Relaxed structures from a DFT study of interstitial O near the interface of amorphous Al2O3 on amorphous In3GaZn2O8

They can include metastable forms and reference structures, such as a clean host or a free molecule. Learned potentials proposed many of the starting structures, and made any amorphous part.

A periodic cell (Al52Ga10In30O159Zn20, net moment 2 μB), relaxed in r2SCAN:
271
Lattice="11 0 0 0 11 0 0 0 26.1985" pbc="T T T"
O 0.302 10.102 0.229
O 7.511 9.447 0.301
In 8.265 3.595 0.358
O 10.125 4.729 0.35
O 5.449 7.13 0.397
Zn 3.583 0.379 0.745
In 2.661 3.74 0.676
Zn 6.865 0.239 0.773
Ga 5.82 5.286 0.932
O 5.945 3.242 1.101
O 7.695 5.435 1.142
In 3.46 7.452 1.093
In 9.382 9.121 1.105
O 1.321 7.787 1.157
O 3.935 5.242 1.433
In 0.115 6.125 1.498
Zn 0.037 2.57 1.555
O 9.174 2.339 1.728
O 3.272 9.727 1.728
O 3.321 2.053 1.939
Zn 1.344 9.788 1.94
O 1.099 4.079 2.253
O 9.477 7.407 2.398
O 5.859 0.142 2.469
O 0.857 0.875 2.545
O 8.856 10.521 2.603
In 5.378 2.181 2.761
Zn 8.258 5.825 2.92
O 6.247 5.804 3.099
O 3.89 7.37 3.146
Ga 10.343 0.162 3.468
Ga 2.338 1.584 3.477
Zn 4.307 5.307 3.451
Zn 8.887 2.781 3.552
O 0.242 9.486 3.628
In 4.272 9.529 3.563
O 0.608 6.574 3.653
O 7.176 2.027 3.95
O 9.432 4.589 3.986
Ga 10.214 7.781 4.135
O 4.755 3.558 4.212
In 7.27 10.767 4.182
O 3.492 0.396 4.321
In 0.706 4.493 4.296
Zn 2.346 7.171 4.338
O 6.094 9.039 4.37
O 10.037 1.528 4.616
O 2.747 5.329 4.796
In 6.412 7.042 4.823
O 1.779 2.64 4.886
O 8.562 7.181 5.005
O 2.948 8.768 5.266
Zn 1.185 9.551 5.381
O 8.818 10.186 5.627
In 6.337 2.929 5.653
O 6.892 5.056 5.816
O 10.857 8.147 5.915
O 6.351 0.577 6.013
Zn 4.324 0.563 6.056
In 9.004 4.988 6.098
In 3.141 3.97 6.236
O 0.161 4.904 6.275
O 5.087 6.927 6.41
In 9.196 1.057 6.501
Zn 1.187 1.647 6.513
O 4.514 2.449 6.615
O 8.165 2.969 6.76
In 8.916 8.452 6.909
O 1.103 10.717 6.877
Zn 0.407 6.617 7.08
In 3.861 8.336 7.182
Zn 5.861 5.48 7.425
O 10.626 2.119 7.477
O 4.295 10.373 7.632
O 2.13 2.862 7.744
O 9.392 6.44 7.67
O 1.784 7.807 7.894
O 7.159 8.748 8.005
In 6.444 10.784 8.005
O 4.16 4.73 8.144
Ga 0.926 9.515 8.238
O 8.384 0.573 8.402
In 4.001 2.562 8.722
O 10.173 9.161 8.8
O 5.954 1.735 8.914
In 7.794 2.785 8.873
O 6.844 4.812 8.989
In 0.392 3.034 9.145
Zn 8.653 5.609 9.276
O 4.357 8.106 9.294
O 9.458 3.86 9.721
Zn 2.292 7.543 9.851
O 1.81 9.68 9.856
In 3.959 10.159 9.913
O 3.239 1.112 10.026
In 6.56 8.205 9.963
In 4.825 5.19 10.13
In 9.249 0.074 10.213
O 6.094 10.262 10.193
O 10.854 1.33 10.351
O 1.867 3.744 10.404
O 8.506 7.217 10.415
Ga 10.165 8.056 10.357
O 0.539 6.91 10.616
Zn 1.483 0.438 10.71
O 4.647 3.234 10.749
Zn 5.967 1.626 10.936
O 7.956 1.675 10.89
O 3.21 6.327 11.077
O 6.017 6.515 11.175
O 9.86 9.52 11.53
Ga 3.011 2.739 11.598
In 9.223 2.95 11.891
In 1.444 5.315 11.858
O 3.72 9.556 12.032
Zn 7.877 6.385 12.148
In 4.487 7.499 12.325
O 2.088 1.294 12.35
O 10.86 3.987 12.413
O 7.932 4.526 12.581
O 5.281 1.248 12.694
O 6.254 8.605 12.65
Zn 5.501 10.367 12.823
O 2.918 4.088 12.859
O 10.009 1.392 13.307
Ga 9.916 8.966 13.316
O 8.69 7.569 13.488
Ga 0.825 1.435 13.641
O 0.62 8.383 13.727
In 2.449 9.478 13.68
O 0.896 5.677 13.991
O 3.394 7.533 14.022
Al 10.959 4.227 14.142
Ga 5.867 2.066 14.213
O 5.663 3.908 14.239
Al 7.513 4.215 14.272
O 7.687 2.41 14.442
Zn 3.816 4.478 14.416
In 7.119 8.507 14.58
O 1.299 10.95 14.615
O 0.94 2.899 14.742
O 6.338 10.457 14.666
O 9.397 9.919 14.83
Al 0.744 7.09 14.945
O 9.43 4.505 14.981
In 9.12 1.076 15.226
O 7.263 5.697 15.343
O 3.049 9.384 15.739
O 10.194 7.247 15.842
O 5.222 1.57 15.93
O 4.029 5.766 15.933
Al 8.958 5.961 15.934
Al 3.622 7.632 15.881
O 5.605 7.667 15.93
O 1.903 6.884 16.221
Al 6.124 0.06 16.289
O 2.992 3.536 16.318
Al 9.75 8.947 16.319
Al 1.804 10.52 16.321
Al 5.755 5.838 16.393
Al 1.221 2.658 16.508
O 8.061 8.446 16.613
O 10.384 2.073 16.676
O 7.808 0.382 16.788
Al 2.364 5.214 16.755
O 2.025 1.153 16.908
Al 4.511 2.847 16.988
O 0.262 9.695 16.968
O 0.643 4.325 17.067
O 5.716 4.159 17.222
Al 9.762 3.57 17.41
O 5.472 9.834 17.358
O 8.872 5.146 17.502
Al 6.508 8.272 17.478
O 8.027 2.86 17.79
O 3.849 7.748 17.888
O 6.606 6.388 17.962
Al 7.258 4.432 18.093
O 2.544 10.246 18.201
Al 4.067 9.423 18.34
Al 7.87 1.216 18.351
O 4.157 2.002 18.474
O 2.541 5.334 18.514
Al 0.828 9.598 18.713
Al 2.487 1.128 18.756
O 1.401 2.594 18.854
Al 1.09 4.388 19.116
Al 2.781 6.98 19.075
O 6.424 0.605 19.162
O 10.15 3.492 19.197
O 1.35 7.986 19.237
O 6.809 8.552 19.22
O 10.146 9.08 19.311
O 9.291 0.876 19.357
Al 10.839 1.861 19.546
O 10.996 5.752 19.452
O 0.753 0.228 19.555
Al 7.179 6.846 19.676
O 7.508 4.665 19.848
Al 10.643 7.428 19.936
Al 5.005 1.488 19.984
Al 9.401 5.035 19.977
O 8.883 6.801 20.05
O 4.491 9.485 20.065
Al 6.288 9.951 20.294
Al 9.419 10.349 20.265
O 3.277 0.872 20.449
O 3.483 6.756 20.688
O 5.855 2.803 20.945
O 5.962 6.321 20.86
O 1.755 4.336 20.959
O 7.905 10.207 21.053
Al 6.162 4.57 21.233
O 0.343 1.925 21.298
O 5.524 0.337 21.408
Al 0.884 0.218 21.456
O 1.948 9.822 21.519
Al 3.71 10.374 21.489
O 9.812 4.642 21.666
Al 2.898 5.462 21.713
O 0.112 7.409 21.651
Al 4.911 7.492 21.731
O 10.333 10.439 21.751
O 6.156 8.761 21.959
Al 1.264 3.11 22.14
Al 6.462 1.63 22.254
O 4.322 4.532 22.257
Al 1.638 8.181 22.393
O 8.12 2.212 22.608
Al 0.098 5.762 22.577
O 3.556 8.467 22.575
O 7.174 4.808 22.737
Al 7.527 9.582 22.652
Al 8.741 3.943 22.878
O 1.887 6.35 22.858
O 2.667 2.374 22.978
O 3.905 10.921 23.316
O 0.927 0.411 23.449
O 0.606 4.088 23.404
Al 4.081 3.29 23.477
O 5.072 6.733 23.529
O 8.939 8.918 23.501
Al 10.41 10.043 23.452
O 7.021 0.08 23.58
O 5.514 2.254 23.656
Al 2.563 0.844 23.881
O 9.903 5.932 23.874
O 0.685 8.82 23.879
Al 6.458 5.772 24.056
Al 8.477 1.5 24.249
Al 4.089 8.069 24.198
Al 5.37 10.902 24.322
Al 9.208 7.393 24.437
O 9.244 3.309 24.501
O 9.768 0.337 24.61
O 7.479 7.083 24.769
O 5.362 9.177 24.814
Al 10.914 4.035 25.04
O 3.914 3.294 25.253
O 6.263 4.528 25.281
O 2.777 8.05 25.342
Al 0.455 0.678 25.385
Al 5.663 2.657 25.545
O 2.276 0.626 25.569
Al 0.962 8.444 25.628
O 7.424 1.827 25.661
O 0.423 2.415 25.831
Al 6.523 8.222 25.77
O 5.168 0.788 25.857
O 1.276 5.061 25.873
O 10.195 7.797 25.851

A periodic cell (Al52Ga10In30O159Zn20, charge +1, net moment 1 μB), relaxed in r2SCAN:
271
Lattice="11 0 0 0 11 0 0 0 26.1985" pbc="T T T"
O 0.658 10.219 0.065
In 8.271 3.54 0.257
Ga 5.223 4.913 0.434
O 7.375 9.286 0.365
In 2.368 3.488 0.498
O 5.442 6.857 0.496
Zn 3.529 0.331 0.735
Zn 6.83 0.117 0.812
O 9.3 5.22 0.949
O 5.848 3.087 0.998
In 3.405 7.4 1.085
O 1.27 7.78 1.15
In 9.249 9.045 1.21
O 3.591 5.086 1.348
In 0.238 5.965 1.466
Zn 10.918 2.393 1.607
O 9.041 2.314 1.696
O 3.267 9.68 1.691
O 3.255 1.992 1.925
Zn 1.308 9.779 1.921
O 0.939 3.936 2.282
O 5.815 0.086 2.459
O 9.472 7.503 2.534
O 0.801 0.81 2.572
O 6.02 5.277 2.561
O 8.842 10.549 2.584
In 5.314 2.115 2.745
Zn 8.727 5.695 2.721
O 6.851 6.206 3.005
O 3.89 7.27 3.106
Zn 4.023 5.131 3.33
Ga 2.303 1.525 3.485
Zn 8.834 2.739 3.537
In 4.261 9.447 3.54
Ga 10.312 0.074 3.579
O 0.601 6.493 3.648
O 0.282 9.457 3.66
O 7.125 1.984 3.924
O 9.428 4.497 4.081
O 4.738 3.503 4.164
Ga 10.273 7.76 4.205
In 7.251 10.754 4.191
O 3.471 0.322 4.307
In 0.654 4.398 4.339
Zn 2.348 7.105 4.338
O 6.108 9.008 4.328
O 10.009 1.536 4.6
O 2.681 5.259 4.817
O 1.771 2.571 4.906
In 6.532 7.115 5.004
O 8.635 7.187 5.167
O 2.996 8.688 5.251
Zn 1.271 9.533 5.385
In 6.303 2.912 5.622
O 8.89 10.19 5.563
O 6.866 5.056 5.745
Zn 4.315 0.528 6.043
O 6.359 0.542 6.012
O 10.947 8.132 5.955
In 8.991 4.998 6.148
In 3.114 3.923 6.259
O 0.152 4.861 6.323
In 9.164 1.076 6.489
Zn 1.192 1.59 6.548
O 5.099 6.91 6.452
O 4.508 2.411 6.61
O 8.12 2.976 6.754
O 1.214 10.67 6.895
In 9 8.473 6.955
Zn 0.434 6.569 7.12
In 3.859 8.31 7.205
Zn 5.853 5.414 7.408
O 10.617 2.045 7.498
O 4.303 10.347 7.633
O 9.436 6.43 7.73
O 2.129 2.826 7.764
O 1.813 7.768 7.925
O 7.181 8.73 7.962
In 6.442 10.765 8.011
O 4.16 4.698 8.144
Ga 0.964 9.482 8.247
O 8.382 0.543 8.39
In 4.007 2.537 8.722
O 10.203 9.155 8.803
O 5.956 1.713 8.918
In 7.79 2.768 8.869
O 6.854 4.8 8.974
In 0.39 3.015 9.126
Zn 8.664 5.59 9.304
O 4.376 8.086 9.31
O 9.458 3.837 9.723
Zn 2.303 7.526 9.878
In 6.573 8.174 9.92
O 1.83 9.658 9.873
In 3.976 10.147 9.918
O 3.247 1.097 10.038
In 4.833 5.178 10.124
In 9.254 0.073 10.208
O 6.115 10.226 10.187
O 10.854 1.332 10.376
O 1.857 3.726 10.404
O 8.512 7.215 10.419
Ga 10.176 8.044 10.361
O 0.548 6.902 10.641
Zn 1.481 0.422 10.697
O 4.651 3.226 10.75
Zn 5.973 1.634 10.936
O 7.958 1.668 10.884
O 3.222 6.306 11.092
O 6.029 6.505 11.166
O 9.873 9.515 11.524
Ga 3.009 2.713 11.577
In 9.237 2.952 11.864
In 1.451 5.294 11.857
O 3.744 9.553 12.031
Zn 7.878 6.385 12.148
O 2.095 1.266 12.347
In 4.504 7.499 12.31
O 10.852 4.009 12.421
O 7.942 4.522 12.575
O 5.298 1.236 12.691
O 6.268 8.59 12.663
Zn 5.528 10.358 12.813
O 2.901 4.048 12.855
O 9.999 1.39 13.288
Ga 9.928 8.959 13.303
O 8.712 7.556 13.496
Ga 0.814 1.43 13.61
O 0.629 8.371 13.725
In 2.45 9.484 13.65
O 0.94 5.647 14.043
O 3.397 7.545 14.007
Al 10.958 4.223 14.147
Ga 5.885 2.068 14.195
O 5.681 3.912 14.236
Al 7.534 4.219 14.267
Zn 3.847 4.498 14.354
O 7.696 2.416 14.461
In 7.142 8.508 14.57
O 1.275 10.939 14.589
O 0.905 2.87 14.743
O 6.36 10.456 14.668
O 9.402 9.918 14.817
Al 0.754 7.089 14.947
O 9.43 4.508 14.984
In 9.13 1.073 15.208
O 7.273 5.709 15.337
O 3.048 9.397 15.73
Al 3.634 7.646 15.845
O 5.237 1.577 15.915
O 4.037 5.768 15.889
Al 8.969 5.966 15.929
O 10.207 7.252 15.853
O 5.611 7.687 15.922
O 1.914 6.896 16.234
Al 6.139 0.071 16.278
O 2.985 3.522 16.281
Al 9.756 8.955 16.303
Al 1.788 10.522 16.274
Al 5.761 5.855 16.367
Al 1.204 2.637 16.498
O 8.072 8.464 16.616
O 10.368 2.057 16.704
Al 2.365 5.192 16.673
O 7.82 0.393 16.796
O 2.03 1.139 16.887
Al 4.523 2.872 16.936
O 0.258 9.726 16.959
O 0.621 4.308 17.059
O 5.722 4.183 17.21
Al 9.765 3.572 17.424
O 5.482 9.861 17.382
O 8.88 5.154 17.504
Al 6.519 8.287 17.463
O 8.026 2.879 17.838
O 3.85 7.768 17.84
O 6.613 6.416 17.943
Al 7.26 4.46 18.083
O 2.563 10.265 18.239
Al 7.911 1.222 18.348
Al 4.068 9.422 18.323
O 4.182 2.021 18.428
O 2.53 5.309 18.429
Al 2.517 1.138 18.708
Al 0.808 9.633 18.695
O 1.405 2.575 18.825
Al 2.679 6.98 18.892
Al 1.088 4.382 19.065
O 1.297 8.002 19.149
O 6.46 0.602 19.177
O 10.167 3.502 19.229
O 6.816 8.572 19.22
O 10.137 9.109 19.322
O 9.304 0.905 19.405
O 0.015 5.755 19.48
O 0.756 0.214 19.604
Al 10.873 1.864 19.569
Al 7.207 6.847 19.65
O 7.489 4.749 19.843
Al 5.043 1.541 19.921
Al 10.649 7.449 19.922
Al 9.414 5.056 20.006
O 8.902 6.827 20.055
O 4.518 9.389 20.123
Al 6.374 10.009 20.272
Al 9.482 10.38 20.304
O 3.34 0.896 20.403
O 3.416 6.819 20.483
O 5.917 6.424 20.812
O 5.891 2.847 20.885
O 1.826 4.325 20.863
O 7.959 10.199 21.085
Al 6.108 4.666 21.199
Al 4.798 7.787 21.231
O 0.425 1.928 21.312
O 5.548 0.366 21.402
Al 0.942 0.212 21.515
Al 2.943 5.515 21.55
Al 3.766 10.486 21.476
O 0.148 7.426 21.635
O 2.06 9.83 21.554
O 9.755 4.695 21.733
O 10.396 10.435 21.801
O 6.138 8.764 21.945
Al 1.394 3.126 22.08
O 4.381 4.608 22.085
Al 6.402 1.728 22.209
Al 1.706 8.158 22.378
Al 0.162 5.777 22.555
O 3.633 8.248 22.568
Al 7.555 9.452 22.622
O 8.1 2.09 22.693
O 7.162 4.752 22.701
O 1.95 6.314 22.763
Al 8.702 3.821 22.855
O 2.834 2.507 22.963
O 0.677 4.084 23.308
O 3.947 10.882 23.313
O 8.973 8.795 23.434
O 1.094 0.492 23.469
Al 4.183 3.53 23.475
Al 10.42 9.909 23.463
O 5.532 2.357 23.631
O 7.028 10.863 23.668
O 0.757 8.796 23.845
Al 2.723 0.99 23.865
Al 6.596 5.668 24.11
O 10.226 6.005 24.057
O 4.997 6.272 24.054
Al 8.324 1.1 24.207
Al 4.077 7.729 24.178
Al 5.359 10.59 24.339
O 9.824 0.251 24.548
O 9.248 3.589 24.522
Al 9.283 7.374 24.504
O 7.567 6.996 24.81
O 5.322 8.903 24.81
Al 10.91 4.223 24.874
Al 0.545 0.77 25.281
O 4.108 3.587 25.279
O 2.773 7.954 25.326
O 6.605 4.441 25.383
Al 5.704 2.422 25.489
O 2.413 1.149 25.563
O 7.446 1.677 25.62
Al 1.011 8.502 25.628
O 5.151 0.636 25.768
O 0.281 2.484 25.835
Al 6.46 7.993 25.829
O 10.172 8.051 25.849
O 1.067 5.01 25.963

A periodic cell (Al52Ga10In30O159Zn20, charge -1, net moment 1 μB), relaxed in r2SCAN:
271
Lattice="11 0 0 0 11 0 0 0 26.1985" pbc="T T T"
O 0.285 10.062 0.242
O 5.38 6.978 0.336
O 7.428 9.4 0.334
In 8.203 3.609 0.428
In 2.568 3.699 0.671
Zn 6.792 0.218 0.771
Zn 3.548 0.368 0.759
Ga 5.552 5.066 0.827
O 5.44 3.027 0.946
O 9.267 5.314 0.944
In 3.386 7.433 1.112
In 9.325 9.099 1.139
O 1.233 7.725 1.164
O 3.784 5.231 1.466
In 0.115 5.963 1.503
O 9.157 2.296 1.697
Zn 0.024 2.403 1.66
O 3.221 9.708 1.725
O 3.192 2.001 1.949
O 6.955 4.511 1.939
Zn 1.291 9.735 1.983
O 0.994 3.982 2.303
O 5.795 0.145 2.452
Zn 8.184 5.893 2.536
O 9.331 7.529 2.523
O 0.806 0.781 2.62
O 8.817 10.541 2.61
In 5.301 2.194 2.79
O 6.309 6.424 3.074
O 3.833 7.404 3.134
Ga 2.285 1.533 3.514
Zn 8.839 2.868 3.5
Zn 4.439 5.429 3.47
Ga 10.268 0.104 3.59
In 4.26 9.518 3.562
O 0.561 6.551 3.655
O 0.217 9.453 3.675
O 7.145 2.028 3.914
O 9.42 4.621 4.033
O 4.798 3.645 4.198
Ga 10.192 7.764 4.186
In 7.258 10.817 4.179
O 3.519 0.403 4.336
In 0.648 4.471 4.343
Zn 2.305 7.153 4.345
O 6.038 9.166 4.524
O 9.993 1.592 4.592
O 2.719 5.338 4.808
O 1.771 2.614 4.912
In 6.536 7.182 4.965
O 8.62 7.26 5.217
O 2.968 8.738 5.278
Zn 1.218 9.538 5.389
In 6.365 2.986 5.624
O 8.908 10.234 5.587
O 6.888 5.098 5.813
O 10.932 8.143 5.966
Zn 4.394 0.574 6.053
O 6.439 0.64 6.057
In 9.004 5.076 6.095
In 3.173 3.939 6.168
O 0.155 4.882 6.345
In 9.16 1.132 6.479
O 5.172 7.001 6.508
Zn 1.226 1.614 6.55
O 4.557 2.459 6.614
O 8.177 3.032 6.782
O 1.273 10.687 6.897
In 9.004 8.522 6.972
Zn 0.445 6.6 7.12
In 3.871 8.366 7.199
Zn 5.877 5.473 7.438
O 10.664 1.956 7.561
O 4.34 10.397 7.65
O 2.153 2.898 7.732
O 9.454 6.481 7.746
O 1.825 7.804 7.947
In 6.464 10.816 8.037
O 7.236 8.809 8.068
O 4.188 4.744 8.165
Ga 0.982 9.52 8.252
O 8.394 0.601 8.406
In 4.016 2.596 8.711
O 10.221 9.215 8.837
O 5.963 1.76 8.938
In 7.806 2.808 8.879
O 6.873 4.827 9.018
In 0.413 3.059 9.103
Zn 8.679 5.626 9.291
O 4.38 8.144 9.339
O 9.488 3.874 9.728
Zn 2.329 7.552 9.882
O 1.83 9.712 9.889
In 3.969 10.2 9.924
O 3.232 1.153 10.029
In 6.582 8.236 9.994
In 4.86 5.201 10.132
In 9.291 0.099 10.19
O 6.095 10.295 10.248
O 10.846 1.408 10.438
O 1.859 3.758 10.414
O 8.53 7.237 10.447
Ga 10.188 8.073 10.373
Zn 1.474 0.474 10.709
O 0.569 6.944 10.667
O 4.66 3.253 10.768
Zn 5.99 1.659 10.945
O 7.976 1.686 10.901
O 3.234 6.323 11.099
O 6.045 6.52 11.194
O 9.877 9.543 11.544
Ga 3.017 2.742 11.581
In 9.292 2.944 11.852
In 1.457 5.319 11.872
O 3.743 9.568 12.045
Zn 7.904 6.37 12.153
In 4.509 7.514 12.317
O 2.111 1.294 12.364
O 10.873 4.016 12.454
O 7.988 4.518 12.609
O 6.283 8.614 12.645
O 5.297 1.259 12.699
Zn 5.537 10.381 12.786
O 2.909 4.072 12.87
O 10.03 1.406 13.329
Ga 9.929 8.966 13.315
O 8.711 7.562 13.506
Ga 0.848 1.44 13.649
O 0.63 8.381 13.742
In 2.461 9.48 13.669
O 0.924 5.668 14.039
O 3.411 7.535 14.016
Ga 5.879 2.067 14.216
O 5.679 3.913 14.243
Al 10.979 4.223 14.181
Al 7.531 4.203 14.283
Zn 3.834 4.49 14.393
O 7.693 2.408 14.483
In 7.137 8.517 14.572
O 1.301 10.939 14.611
O 6.348 10.46 14.659
O 0.95 2.886 14.772
O 9.397 9.913 14.833
Al 0.754 7.095 14.962
O 9.463 4.476 15.067
In 9.141 1.073 15.227
O 7.284 5.687 15.352
O 3.068 9.385 15.734
O 5.229 1.569 15.931
O 4.037 5.766 15.919
O 10.207 7.246 15.865
Al 3.636 7.634 15.866
O 5.618 7.663 15.918
Al 8.966 5.97 15.96
O 1.92 6.9 16.233
Al 6.134 0.06 16.279
O 2.998 3.54 16.328
Al 9.753 8.947 16.322
Al 1.816 10.514 16.307
Al 5.763 5.836 16.381
Al 1.238 2.651 16.539
O 8.068 8.434 16.618
O 10.399 2.052 16.707
Al 2.374 5.218 16.738
O 7.82 0.373 16.781
O 2.066 1.144 16.885
Al 4.519 2.852 16.977
O 0.271 9.697 16.954
O 0.644 4.335 17.058
O 5.72 4.163 17.214
O 5.481 9.831 17.347
Al 9.761 3.583 17.365
O 8.873 5.163 17.534
Al 6.508 8.265 17.473
O 8.028 2.866 17.768
O 3.86 7.745 17.88
O 6.598 6.388 17.96
Al 7.256 4.435 18.09
O 2.546 10.242 18.192
Al 7.871 1.221 18.331
Al 4.069 9.422 18.318
O 4.175 2.021 18.469
O 2.534 5.334 18.499
Al 2.509 1.129 18.73
Al 0.826 9.592 18.695
O 1.397 2.579 18.795
O 6.426 0.608 19.139
Al 1.067 4.384 19.073
Al 2.774 6.981 19.053
O 10.159 3.488 19.164
O 1.343 7.985 19.225
O 6.794 8.546 19.219
O 9.278 0.864 19.346
O 10.131 9.071 19.279
O 10.987 5.755 19.437
O 0.744 0.21 19.535
Al 10.831 1.843 19.495
Al 7.166 6.84 19.679
O 7.501 4.667 19.843
Al 10.629 7.426 19.922
Al 5.031 1.508 19.976
Al 9.392 5.026 19.95
O 8.871 6.798 20.047
O 4.48 9.503 20.043
Al 9.398 10.329 20.244
Al 6.27 9.957 20.274
O 3.281 0.897 20.417
O 3.471 6.75 20.666
O 1.735 4.302 20.904
O 5.958 6.313 20.871
O 5.905 2.794 20.95
O 7.885 10.188 21.04
Al 6.176 4.563 21.246
O 0.314 1.893 21.252
Al 0.855 0.188 21.439
O 5.526 0.351 21.384
Al 3.704 10.419 21.435
O 1.961 9.818 21.506
O 9.81 4.62 21.634
O 0.088 7.416 21.64
Al 2.862 5.441 21.656
O 10.314 10.395 21.73
Al 4.883 7.457 21.755
O 6.103 8.755 21.966
Al 1.239 3.078 22.074
O 4.287 4.507 22.179
Al 6.486 1.621 22.29
Al 1.625 8.165 22.395
Al 0.056 5.755 22.542
O 3.5 8.366 22.617
Al 7.492 9.566 22.636
O 8.125 2.272 22.73
O 7.165 4.819 22.77
O 1.834 6.29 22.818
O 2.63 2.322 22.91
Al 8.794 4.079 22.986
O 3.882 10.877 23.255
O 0.891 0.382 23.426
Al 4.019 3.283 23.405
O 0.572 4.028 23.359
Al 10.373 10.009 23.44
O 5.046 6.649 23.536
O 8.896 8.89 23.475
O 6.952 0.046 23.554
O 5.468 2.284 23.613
Al 2.54 0.798 23.84
O 9.751 5.887 23.772
O 0.661 8.796 23.875
Al 6.444 5.743 24.103
Al 4.028 7.942 24.23
Al 8.503 1.547 24.33
Al 5.319 10.758 24.282
Al 9.15 7.37 24.428
O 9.745 0.312 24.612
O 9.294 3.362 24.635
O 7.444 7.055 24.814
O 5.295 9.069 24.825
Al 0.043 3.83 25.011
O 3.818 3.348 25.156
Al 0.453 0.584 25.394
O 6.34 4.493 25.351
O 2.709 7.966 25.355
O 2.272 0.569 25.525
Al 5.55 2.52 25.458
Al 0.896 8.396 25.646
O 7.364 1.826 25.678
O 5.103 0.687 25.764
O 10.128 7.826 25.806
Al 6.455 8.156 25.817
O 0.403 2.301 25.89
O 1.014 4.921 25.997
